First-principles data

According to r²SCAN, one impact of a neutral 50 eV Ar atom on MoS2 (monolayer) (incident at 55° from the normal, on a line that passes 1.18 Å from S at the top and 1.53 Å from S at the top, slab at 0 K, at the moment of the greatest force on the projectile) (remark: not checked against measurements; one trajectory, not a mean) has an E_pot − E_pot(slab at rest, projectile at ∞) of 11.15 eV.
According to HSE06 (relaxed in HSE06) + transition-state theory with r2SCAN prefactors, interstitial H in amorphous In-Si oxide (In:Si = 14:1) (152-atom sample no. 1) (remark: a learned potential made the glass; the activation energy is too high, to judge by measurements on In-Ga-Zn oxides) has an activation energy of the defect diffusion coefficient, charge +1, 100–400 °C of 1.25 eV and a log10 of the frequency factor D_0 for diffusion in cm²/s, charge +1, 100–400 °C of -1.5.